Simulation summary

DFT-PBEsol run on NbHfO4 [Cmmm], at 8 GPa finished: cell volume per atom = 11.7 Å³ per atom